compound & space group & theory & electron effective mass [m_e] \\
\hline
P3N3Br3F3 & Cmc21 & r²SCAN+rVV10 & 1.20 \\